DFT results

m-hafnium dioxide, interstitial O neighboring Sn on the Hf site (Oᵢ–Sn_Hf), charge -2, atom: Sn with 7 O at 2.03 to 2.32 Å, part of the defect by HSE06 ΔSCF on r2SCAN geometries (remark: such values missed their lab check, which had only other elements) → core-level Sn 3d binding-energy shift (relative to Sn on Hf's site at charge 0) -0.32 eV
P42/nmc-phase Hf₀.₅Zr₀.₅O₂ whose cation sites are 3.12% Ca and whose O sites are 1.56% vacant, the vacancies compensating the dopant, 0% biaxial strain relative to the polar phase's (111) plane, lowest-energy orientation for this phase, one Zr₁₆Hf₁₅CaO₆₃ SQS cell by r2SCAN meta-GGA (remark: not checked against measurements) → shortest edge of the pseudocubic cell 5.084 Å, middle edge of the pseudocubic cell 5.084 Å, longest edge of the pseudocubic cell 5.214 Å
Ge-alloyed polar Pca2₁ Hf₀.₅Zr₀.₅O₂ with Ge on 9.38% of cation sites, zero stress, one Zr₁₅Hf₁₄Ge₃O₆₄ special quasirandom structure (SQS) by DFT-LDA (remark: not checked against measurements) → lattice constant a 5.221 Å, lattice constant b 4.961 Å, lattice constant c 5.003 Å
a-Si₃N₄ with 4.3 NH₂/nm² and 4.3 NH/nm², RuO4 adsorbed on a full inhibitor layer of octylphosphonic acid (bound by OctPO3H2 + NH2* → PC8H18O3* + NH3; 4.3 per nm²), cell footprint 1.16 nm² by transition-state theory on r2SCAN+rVV10 (remark: not checked against measurements; one patch of a glass that a learned potential made; the slab has a lower form; with estimated vibrations) → Arrhenius activation energy of molecular desorption (250 °C) 0.36 eV, log10 of the prefactor of molecular desorption in s⁻¹ (250 °C) 15.4, log10 of the rate constant of molecular desorption in s⁻¹ (150 °C) 11.1, log10 of the rate constant of molecular desorption in s⁻¹ (250 °C) 12.0, log10 of the rate constant of molecular desorption in s⁻¹ (350 °C) 12.5
cleavage of bromine from surface-bound SiBr₂I, with SiBrI and Br both staying adsorbed, on Mo₅Si₃(110) terminated by silicon by RPBE//rev-vdW-DF2 (remark: the saddle has no imaginary mode on a rigid slab; the top lies below the separated reactants or products) → activation barrier from the adsorbed reactant -0.14 eV
gold ad-atom on a single freestanding sheet of 2H-phase WTe₂ by r2SCAN+rVV10 (remark: not checked against measurements) → binding energy of the free neutral atom to the sheet (positive if bound) 1.31 eV
the reaction CHC* → C2* + H* on Ni/Si-terminated NiSi(111) by rev-vdW-DF2 (remark: this method missed its lab check; the surface itself rearranges) → activation barrier from the adsorbed reactant 0.98 eV
wurtzite Al₀.₈₃Sc₀.₁₇N containing 16.7 at.% indium relative to total cations, zero stress, one Al₃₂Sc₈In₈N₄₈ special quasirandom structure (SQS) by r2SCAN+rVV10 → static permittivity perpendicular to c (at fixed strain) 9.25, static permittivity along c (at fixed strain) 11.26